First-principles data

| Compound | Functional | Remark | Result |
|---|---|---|---|
| Mn transport along the (10-12)/[1-210] symmetric tilt grain boundary in hexagonal close-packed Ru | r²SCAN | this method missed its lab check; may depend on the cell's width | activation energy for migration of the Mn interstitial or interstitialcy along [10-1-1] 1.94 eV |
| diffusion of Mn along the Σ9 (114)[1-10] symmetric tilt grain boundary of fcc Cu | r²SCAN | this method missed its lab check; may depend on the cell's width | activation energy for migration of the Mn interstitial or interstitialcy along [1-10] 0.46 eV; activation energy for migration of the Mn interstitial or interstitialcy along [22-1] 1.02 eV |